Task: estimate the HSE06 hybrid DFT result for ZnAl2Se4 (space group I-42m) (remark: doubtful: it includes the strain energy of another functional's geometry).
Answer: energy relative to the P-42m phase -0.75 meV/atom